First-principles data

CH2OH on acac-precovered Ir(211) (1.6 acac/nm²), 1.82 nm² cell, acac: acetylacetonate by RPBE//rev-vdW-DF2 (remark: the same calculation in rev-vdW-DF2 missed its lab check on clean surfaces; the layer has a lower arrangement that the search missed; the search may have missed a lower arrangement of the layer) => formation energy taking CH4(g), H2O(g) and H2(g) as reference states 1.14 eV
CH on nitrogen-covered, Al-terminated θ-CuAl2(001) (N coverage 5.5 nm⁻²), simulation cell of 1.46 nm² in the surface plane by RPBE//rev-vdW-DF2 (remark: the same calculation in rev-vdW-DF2 missed its lab check on clean surfaces; the surface itself rearranges) => formation energy (reference species: CH4(g), H2(g)) 1.23 eV, E_ads − E_ads(clean surface), positive if weaker 0.25 eV
cyclo[CH2CHCHCHCHCH] adsorbed on the mixed Si/Ti termination of C54-TiSi2(131), axes labelled a < b < c by r²SCAN+rVV10//rev-vdW-DF2 (remark: the same calculation in rev-vdW-DF2 missed its lab check) => formation energy (reference species: CH4(g), H2(g)) 5.87 eV
CH2CH2I adsorbed on the Ru(0001) surface precovered with 9.8 × 10^14 CO/cm², simulation cell of 1.02 nm² in the surface plane by optB88-vdW//rev-vdW-DF2 (remark: the same calculation in rev-vdW-DF2 missed its lab check on clean surfaces; an adsorbed state may be short-lived) => formation energy taking CH4(g), HI(g) and H2(g) as reference states 1.14 eV